{"formula": "zinc monoxide", "case": "nitrogen–zinc defect pair (N_O–Zn_i), charge +1, atom: Zn with 4 O at 1.92 to 2.32 Å, 1 N at 2.03 Å and 5 Zn at 2.42 to 2.72 Å, part of the defect", "xc": "HSE06 ΔSCF on r²SCAN geometries", "remark": "such values missed their lab check, which had only other elements", "Zn 2p core-level shift relative to the perfect crystal [eV]": 1.38}
{"formula": "amorphous InGaZnO4", "case": "Zn atom (with a share of the trapped electrons; neighbours O at 1.98, 2.01 and 2.08 Å; nearest metal In at 2.71 Å; 1.56 Å from the defect) at an O vacancy (charge 0; the missing O was bonded to 3 In and 1 Zn; nearest metals Zn at 1.6 Å, In at 2.0 Å, In at 2.3 Å, In at 2.5 Å and Zn at 3.0 Å)", "xc": "LAK ΔSCF on r²SCAN geometries", "remark": "not checked against measurements; a learned potential made the glass", "Zn 2p chemical shift in binding energy, referenced to the average of all Zn sites in the defect-free film [eV]": 0.04}
{"formula": "amorphous In-Ga-Zn oxide (In:Ga:Zn = 3:1:2)", "case": "Zn atom (neighbours O at 1.95, 1.98, 1.99 and 2.48 Å; H at 1.77 Å; nearest metal Zn at 2.89 Å; 1.77 Å from the defect) at interstitial H (charge -1; as H on metal; nearest metals Zn at 1.8 Å, In at 1.9 Å, Zn at 2.5 Å, In at 2.7 Å and Ga at 3.3 Å)", "xc": "HSE06 ΔSCF on r²SCAN geometries", "remark": "not checked against measurements; a learned potential made the glass; usually not the lowest form at this charge; includes a lasting rearrangement of the glass; without the cell's charged background, about 0.2 eV higher per unit of positive charge", "Zn 2p chemical shift in binding energy, referenced to the average of all Zn sites in the defect-free film [eV]": 0.06}
{"formula": "amorphous In-Ga-Zn oxide (In:Ga:Zn = 1:3:2)", "case": "random atom, defect-free", "xc": "HSE06 ΔSCF on r²SCAN geometries", "remark": "not checked against measurements; a learned potential made the glass", "Zn 2p XPS binding-energy shift from the element's average in the defect-free film (mean over the 6 sites 5-fold coordinated by O) [eV]": 0.00}
{"formula": "amorphous gallium zinc oxide with an atomic Ga:Zn ratio of 1:5", "case": "Zn atom (with a share of the trapped electrons; neighbours O at 1.95, 1.98 and 2.08 Å; nearest metal Ga at 2.40 Å; 4.55 Å from the defect) at interstitial H (charge -1; as a hydroxyl; nearest metals Zn at 2.2 Å, Ga at 2.3 Å, Zn at 2.5 Å, Zn at 2.6 Å and Zn at 2.7 Å)", "xc": "r²SCAN ΔSCF", "remark": "not checked against measurements; a learned potential made the glass; metals trap two of the electrons, and in HSE06 such forms are almost never as stable as charge +1; includes a lasting rearrangement of the glass; without the cell's charged background, about 0.2 eV higher per unit of positive charge", "Zn 2p chemical shift in binding energy, referenced to the average of all Zn sites in the defect-free film [eV]": -0.11}
{"formula": "In-Ga-Zn oxide (amorphous, 1:3:6 metal atomic ratio)", "case": "Zn atom (neighbours O at 1.94, 1.96, 1.97 and 2.13 Å; nearest metal Ga at 2.79 Å; 2.54 Å from the defect) at interstitial H (charge +1; as a hydroxyl; nearest metals Zn at 2.5 Å, Zn at 2.5 Å, Zn at 2.5 Å, In at 2.6 Å and Zn at 3.1 Å)", "xc": "LAK ΔSCF on r²SCAN geometries", "remark": "not checked against measurements; a learned potential made the glass; without the cell's charged background, about 0.2 eV higher per unit of positive charge", "Zn 2p chemical shift in binding energy, referenced to the average of all Zn sites in the defect-free film [eV]": 0.12}
{"formula": "amorphous gallium zinc oxide with an atomic Ga:Zn ratio of 1:2", "case": "nearest metal to an H on metal at interstitial H (charge -1)", "xc": "LAK ΔSCF on r²SCAN geometries", "remark": "not checked against measurements; a learned potential made the glass; without the cell's charged background, about 0.2 eV higher per unit of positive charge; some sites include a lasting rearrangement of the glass; most sites probably have a lower form", "Zn 2p BE shift vs. the defect-free film's Zn mean (average of 6 Zn sites) [eV]": -0.05, "lowest Zn 2p chemical shift from the mean zinc binding energy in the defect-free film (6 sites where the atom is zinc) [eV]": -0.42, "maximum ΔE_B(Zn 2p) over 6 Zn-occupied sites, referenced to the mean for Zn in the defect-free film [eV]": 0.51}
{"formula": "In-Ga-Zn oxide (amorphous, 1:1:4 metal atomic ratio)", "case": "Zn atom (neighbours O at 1.95, 1.96 and 1.99 Å; H at 1.67 Å; nearest metal Zn at 2.79 Å; 1.67 Å from the defect) at interstitial H (charge -1; as H on metal; nearest metals Zn at 1.7 Å, Zn at 1.8 Å, Zn at 2.2 Å, Zn at 2.7 Å and Zn at 2.9 Å)", "xc": "HSE06 ΔSCF on r²SCAN geometries", "remark": "not checked against measurements; a learned potential made the glass; usually not the lowest form at this charge; without the cell's charged background, about 0.2 eV higher per unit of positive charge", "Zn 2p chemical shift in binding energy, referenced to the average of all Zn sites in the defect-free film [eV]": 0.13}